Calculated properties

formula, system, theory, remark, result
pristine Ge(100) in the p(2×2) buckled-dimer reconstruction after an uptake of 4.7 Br atoms nm⁻², "recoil ejection of Br from the surface, 1.28 nm² slab at 0 K, outermost Br with 1 bond to substrate Ge, launched at 3.774 eV along the outward normal, single run", r2SCAN molecular dynamics, -, atomic-sphere magnetic moment of the Br at t = 17.5 fs 0.00 Bohr magnetons; atomic-sphere magnetic moment of the Br at t = 39.27 fs 0.00 Bohr magnetons; atomic-sphere magnetic moment of the Br at t = 66.81 fs 0.00 Bohr magnetons; atomic-sphere magnetic moment of the Br at t = 101.7 fs 0.43 Bohr magnetons; atomic-sphere magnetic moment of the Br at t = 137.7 fs 0.50 Bohr magnetons
initially clean a-InGaZnO₄ carrying 6.0 HBr per square nanometre, "recoil ejection of Br from the surface, 1.16 nm² slab at 0 K, outermost Br with 1 bond to substrate Zn, launched at 4.982 eV along the outward normal, single run", r2SCAN molecular dynamics, a learned potential made the glass, atomic-sphere magnetic moment of the Br at t = 14.8 fs 0.00 Bohr magnetons; atomic-sphere magnetic moment of the Br at t = 31.3 fs 0.00 Bohr magnetons; atomic-sphere magnetic moment of the Br at t = 50.8 fs 0.00 Bohr magnetons; atomic-sphere magnetic moment of the Br at t = 73.3 fs 0.00 Bohr magnetons; atomic-sphere magnetic moment of the Br at t = 100.3 fs 0.00 Bohr magnetons; atomic-sphere magnetic moment of the Br at t = 131.8 fs 0.30 Bohr magnetons